- Tl2SrP2O6 (space group C2/m): r2SCAN meta-GGA calculated least direct gap with spin-orbit coupling 3.75 eV
- C13H18N2O3Sn (space group P-1): r2SCAN+rVV10 calculated least direct gap with spin-orbit coupling 2.30 eV
- TlSb2Cl7 (space group P-1): r2SCAN+rVV10 calculated least direct gap with spin-orbit coupling 3.54 eV
- CsPaF6 (space group R-3): r2SCAN meta-GGA calculated least direct gap with spin-orbit coupling 4.58 eV
- Zn2Sn3O8 (space group P63mc): r2SCAN meta-GGA calculated least direct gap with spin-orbit coupling 2.12 eV
- Ca3SbP (space group Cm): r2SCAN+rVV10 calculated least direct gap with spin-orbit coupling 1.14 eV
- KNa2SbF6 (space group R3): r2SCAN meta-GGA calculated least direct gap with spin-orbit coupling 5.08 eV
- PbC12N4H10Br2 (space group P-1): r2SCAN+rVV10 calculated least direct gap with spin-orbit coupling 1.76 eV
- glaserite-type Tl2MoO4 (space group P-3m1): r2SCAN meta-GGA calculated least direct gap with spin-orbit coupling 3.43 eV
- NaSr3Sb2H (space group Immm): r2SCAN+rVV10 calculated least direct gap with spin-orbit coupling 1.22 eV
- TlYBeF6 (space group P21/m): r2SCAN meta-GGA calculated least direct gap with spin-orbit coupling 5.77 eV
- KSr2Ta3O10 (space group P4/mmm): r2SCAN meta-GGA calculated least direct gap with spin-orbit coupling 2.86 eV